Q: What does PBE+D3(BJ) give for InGa<sub>3</sub>Se<sub>2</sub>S<sub>2</sub> in P3m1, #156 (-0.75% biaxial strain in the (0001) plane)?
A: The energy relative to the unstrained structure is 1.063 meV per atom and the half-trace of the in-plane stress tensor (compression negative) is -0.850 GPa.

Task: estimate the PBE result for Ge<sub>2</sub>SiC in P3m1, #156 (+1.5% biaxial strain in the (0001) plane).
Answer: energy relative to the unstrained structure 4.474 meV per atom and half-trace of the in-plane stress tensor (compression negative) 2.880 GPa

Q: What does SevenNet-l3i5 (machine-learned potential) give for Ta<sub>2</sub>NbWMo<sub>2</sub> in Cmm2, #35 (+1% biaxial strain in the (100) plane)?
A: The energy relative to the unstrained structure is 2.519 meV per atom and the half-trace of the in-plane stress tensor (compression negative) is 2.356 GPa.

Task: estimate the PET-MAD-S 1.6 (machine-learned potential) result for Zr2TiPtSi4 in Pm (+2% biaxial strain in the (001) plane).
Answer: energy relative to the unstrained structure 5.788 meV per atom and half-trace of the in-plane stress tensor (compression negative) 2.652 GPa

Q: What does PBE give for InP (-2% biaxial strain in the (001) plane)?
A: The energy relative to the unstrained structure is 5.823 meV per atom and the half-trace of the in-plane stress tensor (compression negative) is -1.797 GPa.

Q: What does PBE give for CdZnSSe in Pmm2, #25 (+1% biaxial strain in the (010) plane)?
A: The energy relative to the unstrained structure is 1.259 meV per atom and the half-trace of the in-plane stress tensor (compression negative) is 0.959 GPa.

Task: estimate the PBEsol result for SnGe3S4 in Pm (+1% uniaxial strain along [100]).
Answer: energy relative to the unstrained structure 0.263 meV per atom and uniaxial stress (tension positive) 0.424 GPa

Task: estimate the PET-MAD-S 1.6 (machine-learned potential) result for SnSiO<sub>4</sub> in Pmn2<sub>1</sub>, #31 (+0.75% biaxial strain in the (100) plane).
Answer: energy relative to the unstrained structure 1.528 meV per atom and half-trace of the in-plane stress tensor (compression negative) 3.199 GPa

Task: estimate the PET-MAD-S 1.6 (machine-learned potential) result for Ga<sub>2</sub>Al<sub>2</sub>B<sub>3</sub>As<sub>7</sub> in I-4m2, #119 (-1.2% uniaxial strain along [100]).
Answer: energy relative to the unstrained structure 1.305 meV per atom and uniaxial stress (tension positive) -1.905 GPa

Q: What does MACE-MPA-0 (machine-learned potential) give for MgZn<sub>2</sub>O<sub>3</sub> in Cm, #8 (+2.4% biaxial strain in the (100) plane)?
A: The energy relative to the unstrained structure is 7.430 meV per atom and the half-trace of the in-plane stress tensor (compression negative) is 3.968 GPa.

Task: estimate the bond-order (force field) result for Cd<sub>2</sub>SeTe in Cm, #8 (+2% biaxial strain in the (001) plane).
Answer: energy relative to the unstrained structure 5.958 meV per atom and half-trace of the in-plane stress tensor (compression negative) 1.532 GPa

Task: estimate the CHGNet 0.3.0 (machine-learned potential) result for InGaPSb in Pmm2, #25 (+2% biaxial strain in the (001) plane) (remark: doubtful: it relaxed to a cell whose proportions differ from the given one's by over 8%).
Answer: energy relative to the unstrained structure 1.652 meV per atom and half-trace of the in-plane stress tensor (compression negative) 0.462 GPa

Task: estimate the PET-OMAD-S+D3(BJ) (machine-learned potential) result for GeSbSe in Pnna (+0.75% biaxial strain in the (001) plane).
Answer: energy relative to the unstrained structure 0.548 meV per atom and half-trace of the in-plane stress tensor (compression negative) 0.433 GPa

Q: What does PET-OMat-S (machine-learned potential) give for monoclinic InGaO<sub>3</sub> (+0.8% biaxial strain in the (001) plane)?
A: The energy relative to the unstrained structure is 1.315 meV per atom and the half-trace of the in-plane stress tensor (compression negative) is 1.987 GPa.

Task: estimate the PET-OMat-S (machine-learned potential) result for BaMg<sub>2</sub>Pb<sub>2</sub> in P4/nmm, #129 (-0.75% biaxial strain in the (001) plane).
Answer: energy relative to the unstrained structure 0.628 meV per atom and half-trace of the in-plane stress tensor (compression negative) -0.427 GPa

Q: What does rev-vdW-DF2 give for orthorhombic GeS (+3.6% biaxial strain in the (100) plane, other dimensions held)?
A: The energy relative to the unstrained structure is 15.16 meV per atom and the half-trace of the in-plane stress tensor (compression negative) is 3.055 GPa.